First-principles data

## monoclinic hafnium oxide (No. 14), complex formed by Sc at the Hf position and S at the O position, charge 0, spin 1/2, on the O site with 3 Hf at a mean 2.08 Å, about C1 symmetry, nucleus: Hf with 6 O at 2.07 to 2.19 Å and 1 S at 2.44 Å, 2.44 Å from the atom with the most spin
PBEsol on HSE06 geometries results
remark: this charge is never the stable one; the isotropic part lacks core polarization
isotropic ¹⁷⁷Hf hyperfine coupling a: -11.1 MHz
axial ¹⁷⁷Hf hyperfine coupling b (A∥ = a + 2b): -0.48 MHz

## ordered Hf0.5Zr0.5O2 (No. 7), complex formed by C at the O position and Al at the Zr position, polar orthorhombic phase, Hf and Zr in alternate (001) planes, charge 0, spin 1/2, on the O site with 1 Hf and 2 Zr at a mean 2.11 Å, about C1 symmetry, nucleus: Hf with 7 O at 2.09 to 2.24 Å, 3.11 Å from the atom with the most spin
PBEsol on HSE06 geometries results
remark: the isotropic part lacks core polarization
isotropic ¹⁷⁷Hf hyperfine coupling a: 25.5 MHz
axial ¹⁷⁷Hf hyperfine coupling b (A∥ = a + 2b): 1.52 MHz

## HfSiO4 (I41/amd), F on O's site next to La on Hf's site, charge -1, spin 1/2, about Cs symmetry, nucleus: Hf with 7 O at 2.07 to 2.22 Å and 1 F at 2.37 Å, 3.31 Å from the atom with the most spin
r2SCAN on HSE06 geometries results
remark: this charge is never the stable one; the isotropic part lacks core polarization
isotropic ¹⁷⁷Hf hyperfine coupling a: 11.4 MHz
axial ¹⁷⁷Hf hyperfine coupling b (A∥ = a + 2b): 1.08 MHz